Computed values

a-InGaZnO4 cooled at a rate of 3 × 10¹² K/s, O atom (bonded to 2 Ga and 1 Zn; 3.72 Å from the defect) at an O vacancy holding one H (charge -1; as H on metal; the missing O was bonded to 1 In, 1 Ga and 1 Zn; nearest metals In at 1.7 Å, Ga at 1.8 Å, Zn at 2.1 Å, Zn at 2.8 Å and Ga at 3.1 Å) by r2SCAN (remark: such values missed their lab check; a learned potential made the glass; metals trap two of the electrons, and in HSE06 such forms are almost never as stable as charge +1) => quadrupole coupling C_Q of ¹⁷O 4.67 MHz, field-gradient asymmetry η 0.45